Computed values

1. Ga dangling bond (backed by three N) with Si in place of the Ga near the interface of Al2O3 on Al0.25Ga0.75N(0001), 0.8 Å into the Al0.25Ga0.75N from its (0001) gallium-face interface with Al2O3 (interface 1): TASK (remark: one site in one model; the defect moves or rebonds away from this site; its depth differs with its charge; the same calculation in HSE06 missed its lab check) Fermi level position above the Al0.25Ga0.75N VBM where the stable charge state changes between +2 and +1 1.91 eV